Simulation summary

Compound & Method & Remark & Result \\
\hline
a-Si₀.₉₂B₀.₀₈O₀.₁₀₇N₁.₂₃₅ & r2SCAN+rVV10 & a learned potential made the glass & ρ 2.965 g/cm^3; tensile modulus 245.768 GPa; avg. CN of cations 3.930; average bond length 1.719 Å; E_form -1.181 eV per atom \\
Fe₃₉Co₃₁B₂₀Si₁₀ metallic glass & r2SCAN & a learned potential made the glass & ρ 7.34 g/cm^3 \\
Co₅₂B₂₈Cr₂₀ metallic glass & r2SCAN & a learned potential made the glass & ρ 7.566 g/cm^3; mean coordination number ⟨r⟩ 11.867; average bond length 2.392 Å; E_form 0.046 eV per atom \\
a-Sb₅₂Te₄₈ & r2SCAN+rVV10 & a learned potential made the glass & ρ 5.99 g/cm^3 \\